compound	space group	method	result
BaSrMgBi2	Cmc21	r²SCAN+rVV10	electron effective mass along [100] 0.14 m₀; electron effective mass along [001] 0.65 m₀; electron effective mass along the b axis 0.78 m₀
Ca4Cu3Ge	Pmm2	r²SCAN	unscreened plasma energy of the conduction electrons 3.24 eV; unscreened plasma energy (minimum over polarisation directions) 2.08 eV; lowest plasmon excitation energy 10.97 eV; plasmonic figure of merit −ε′/ε″ at 633 nm 0.40; solar-weighted absorptance of an optically thick sample 43 %; VLT (10 nm film) 42 %
LaMgPt	P21/m	r²SCAN	D(EF) 0.68 per eV per atom
CsSn2VF8	P-1	r²SCAN+U	μ_V 1.54 μB
MnV3(PO4)4	Pm	r²SCAN+U	Pugh's ratio B/G 1.35; longitudinal sound velocity vL 6.06 km/s; shear wave velocity 3.70 km/s; average acoustic velocity 4.09 km/s; Debye characteristic temperature 539 K; κL,min 1.5 W m-1 K-1
Na6Cu9(PO4)8	P-1	r²SCAN	elastic tensor component C11 136 GPa; elastic tensor component C12 39.5 GPa; elastic tensor component C13 46.0 GPa; elastic tensor component C22 92.7 GPa; elastic tensor component C23 45.0 GPa; elastic tensor component C33 145 GPa
BaPrAlSe4	P21/m	r²SCAN+rVV10	effective mass of holes in the b direction 0.25 m₀; hole mass 5° off the bc-plane normal 3.0 m₀; hole effective mass mh* at 5° from [001] 5.0 m₀
LiAm3TaO6	R-3c	r²SCAN shifted to the HSE06 gap	n⊥c (λ = 589 nm) 3.42; n (E ∥ c, λ = 589 nm) 3.34
Ca4C3S	R3m	r²SCAN+rVV10	distance between nearest carbon atoms 1.33 angstrom; dNN(Ca–C) 2.32 angstrom; dNN(Ca–S) 2.81 angstrom
BaAg2O2	I41/amd	r²SCAN	Pugh's ratio B/G 3.15; longitudinal sound velocity vL 3.70 km/s; shear wave velocity 1.75 km/s; average acoustic velocity 1.97 km/s; Debye characteristic temperature 222 K; κL,min 0.57 W m-1 K-1
ordered Mg0.5Hg0.5Te	P3m1	r²SCAN+rVV10	atomic volume 34 Å3/atom
Zr3NiN	Cmcm	r²SCAN	L* value 77; CIE 1976 a* coordinate 5; b* 9; CIELAB chroma 10
V6GaAl5	Immm	r²SCAN	elastic tensor component C11 174 GPa; elastic tensor component C12 61.2 GPa; elastic tensor component C13 64.3 GPa; elastic tensor component C22 240 GPa; elastic tensor component C23 110 GPa; elastic tensor component C33 154 GPa
LaMg4Pd2	Cmmm	r²SCAN	N_5d(EF) of La in states/(eV·La atom) 0.96; N_4f(EF) of La in states/(eV·La atom) 0.10; N_4d(EF) of Pd in states/(eV·Pd atom) 0.14
BaSbSe2F	P-1	HSE	calculated band gap 1.9 eV
YIr2Si2	P4/nmm	r²SCAN	N(EF) including spin-orbit coupling 0.46 per eV per atom; atomisation energy per atom including spin-orbit effects 6.37 eV per atom
KTl2BrF2	P21/m	r²SCAN+rVV10	energy separation between the two highest valence bands 0.44 eV
CoRuF6	P1	r²SCAN+U	me* 34.00 m₀
Ce6Pd6P17	I-43m	r²SCAN	formation energy from the elements -1.0 eV per atom
Co(C4H6N8)(N3)2	P-1	r²SCAN+rVV10	E_above_hull 369 meV per atom; cohesive energy 4.46 eV per atom; density ρ 2.07 g/cm^3
TiTa8W2	C2/m	r²SCAN	N(EF) including spin-orbit coupling 1.04 per eV per atom; atomisation energy per atom including spin-orbit effects 7.29 eV per atom
MgZr6Te2	P-62m	r²SCAN	calculated Eg (with SOC) 0.00 eV
RbK2Tl3I6	C2/m	r²SCAN+rVV10	mean Bader charge on rubidium atoms 0.81 e; mean Bader charge on potassium atoms 0.83 e; mean Bader charge on thallium atoms 0.60 e; mean Bader charge on iodine atoms -0.71 e
Ba3YRhO6	R-3c	r²SCAN	linear pressure coefficient of Eg 15.4 meV/GPa; calculated volume deformation potential of the band gap aV -1.68 eV; calculated derivative of the smallest direct gap with respect to ln V -1.88 eV; K 109 GPa
Ca2ZnBiAs	P21/m	r²SCAN+rVV10 shifted to the HSE06 gap	nb(589 nm) 4.32; 589 nm refractive index for polarization 28° off the c-axis 4.26; 589 nm refractive index along an indicatrix axis inclined at 12° to a 4.75
MgNiRuGa	Pmmm	r²SCAN	width of the energy range where the principal components of Re ε differ in sign 0.00 eV; mean interband ε″ (800–2500 nm) 24
Cs2NiF6	Fm-3m	r²SCAN+U shifted to the HSE06 gap	static refractive index n(0) 1.58; high-frequency dielectric constant ε∞ 2.49; real part of the complex refractive index at 589 nm 1.61; Abbe number Vd 29; photon energy at which the direct absorption coefficient reaches 1 μm⁻¹ 4.79 eV; calculated absorption edge offset above Eg 0.18 eV
NaGa2VO6	C2/c	r²SCAN	energy separation between the two highest valence bands 0.00 eV
VO(S2O7)(SO4)	P-1	r²SCAN+rVV10	electron DOS effective mass 10 m₀; NC (300 K) 8.5e+20 per cm³; ΔE to next CB (same spin) 0.00 eV; energy offset to the CBM of the other spin channel 1.51 eV; effective mass of holes 6.2 m₀; effective hole mass for density of states calculations 6.7 m₀
V(BF4)2	C2/m	r²SCAN+U+rVV10	elastic tensor component C11 36.6 GPa; elastic tensor component C12 12.7 GPa; elastic tensor component C13 18.5 GPa; elastic tensor component C22 20.4 GPa; elastic tensor component C23 22.4 GPa; elastic tensor component C33 84.8 GPa
MoRh5	Cmmm	r²SCAN	Drude plasma frequency 5.55 eV; Fermi-surface rms average of vF 4.66 ×10⁵ m/s; ρλ 8.08 ×10⁻¹⁶ Ω m²; ħω_p,min 4.78 eV; ħω_p (max) 6.19 eV; resistivity scaling figure of merit ρλ for the best axis 6.56 ×10⁻¹⁶ Ω m²
La2AgIn	Fm-3m	r²SCAN	atomic volume 30 Å3/atom